At the PBEsol level, Ir self-diffusion along the coincidence interface of Ir(111) with β-Si3N4(0001) (matched at 25:3 surface cells, rotated by 30°, Si3N4 strained by 3.2% and 3.2%) (remark: the same calculation in r2SCAN missed its lab check; an idealized interface) shows an E_f(V_Ir) of 0.22 eV and a self-interstitial formation energy in Ir of 0.74 eV.